Simulation summary

Q: What does HSE06 hybrid DFT give for RuNi2Al3 (space group P-3m1) (+1.5% biaxial strain in the (11-20) plane, other dimensions held)?
A: The density of states within about 0.2 eV of the Fermi energy is 0.357 states/eV per atom, the ΔE vs. the undeformed cell is 7.250 meV/atom and the average in-plane stress (σ_xx + σ_yy)/2 (tensile > 0) is 6.006 GPa.